Calculated properties

Pr2Zn17 (space group R-3m)
functional: r²SCAN
average Bader volume of Pr: 21.0 Å3
average Bader volume of Zn: 15.4 Å3

C7H11NO7 (space group P21)
functional: r2SCAN+rVV10
me* along b: 16 m_e

Ti5H6 (space group Immm, orthorhombic)
functional: r²SCAN
resistivity–mean free path product along the worst axis: 35.8 ×10⁻¹⁶ Ω m²
degree of spin polarization of the current: 2 %

Sr3Ba2Ge4 (space group P21/c, monoclinic)
functional: r²SCAN
NN Ge–Ge separation: 2.49 Å
nearest-neighbour Sr–Ge distance: 3.23 Å
nearest-neighbour Ba–Ge distance: 3.40 Å

Na2S3 (space group C2/c, monoclinic)
functional: r²SCAN
calculated energy band gap: 1.3 eV

Au8Ca3Si3 (space group C2/m, monoclinic)
functional: r²SCAN
density of electronic states at εF: 0.35 per eV per atom

LaCuAlSi2 (space group I-4m2)
functional: r²SCAN
unscreened intraband plasma energy: 4.80 eV
unscreened plasma energy (minimum over polarisation directions): 3.78 eV
lowest plasmon energy: 14.82 eV
plasmonic figure of merit −ε′/ε″ at 633 nm: 0.10
solar-weighted absorptance of an optically thick sample: 42 %
visible light transmittance of a 10 nm film: 27 %

Au3Mn (space group I4/mmm, tetragonal)
functional: r²SCAN
density of electronic states at εF: 0.26 per eV per atom